Calculated properties

crystal & symmetry & case & functional & remark & result & measured \\
\hline
dinickel silicide & Pnma, no. 62 & - & DFT (r2SCAN) & - & density 7.56 g/cm³; energy above competing phases -44 meV/atom; cohesive energy 5.19 eV/atom; states at Fermi level 0.47 per eV per atom & density = 7.4 g/cm³ (300 K) \\
Sc₂Hf₅O₁₃ & P1, no. 1 & - & DFT (PBE) & - & energy of formation -3.43 eV/atom & - \\
alpha-thorium dicarbide & - & - & DFT (r2SCAN) & - & net moment 0.00 μB/atom & - \\
VCoAs & Pnma & - & DFT (LDA) & - & volume 12.0 Å³/atom & - \\
iron(III) tantalate & I4₁md, no. 109 & transition: Néel & r2SCAN linear response & - & mean-field Néel temperature by linear response 520 K; Curie-Weiss temperature by linear response -675 K; magnon bandwidth by linear response 57 meV; magnon speed by linear response 18.6 km/s & FeTaO4 (P42/mnm): Curie-Weiss temperature = -456 K \\
KTiCl₃ & C2/m, no. 12 & - & r2SCAN+U+rVV10 & - & largest atomic moment 1.49 μB; magnetisation 0.00 T; lead of parallel spins over the best other order -88 meV per magnetic atom & - \\
NaV₂O₄ & C2/m, no. 12 & - & r2SCAN+U & - & calculated least direct gap 0.48 eV & - \\
barium polonide & Fm3̄m, no. 225 & - & an optimally tuned hybrid (PBE-based, with a spin-orbit correction) & - & calculated excess of the least direct gap over the band gap, by the optimally tuned hybrid 0.59 eV & - \\
CaCoSi2O6 & C2/c & - & r2SCAN+U & - & energy of formation -2.89 eV/atom & - \\
KNiRuO₄ & P1̄, no. 2 & - & r2SCAN+U & the magnetic order is undecided & net moment 0.14 μB/atom & - \\
Nd₂ZnGa & P4/mmm, no. 123 & - & DFT (r2SCAN) & - & volume 25.1 Å³/atom & - \\
Pb3O2(TeO3) & Cmc21 & - & DFT (PBE) & - & energy of formation -1.10 eV/atom & - \\
CASN & Cc, no. 9 & - & DFT (r2SCAN) & - & net moment 0.00 μB/atom & - \\
Ca₂Co₄GaP₃ & P4mm, no. 99 & - & DFT (r2SCAN) & - & net moment 0.14 μB/atom & - \\
Tl₂HgO₂ & C2/m, no. 12 & - & the learned potential PET-MAD, at its own relaxed structure and not DFT's & - & volume, as a learned potential alone relaxes it 22.48 Å³ per atom; formation energy, as a learned potential alone relaxes it -0.659 eV per atom; energy above rivals, as a learned potential alone relaxes it -39 meV per atom & - \\
Y₂PtAs₂ & P6₃/mmc, no. 194 & - & DFT (r2SCAN) & - & density 7.80 g/cm³; energy above competing phases 34 meV/atom; cohesive energy 5.45 eV/atom; states at Fermi level 0.19 per eV per atom & - \\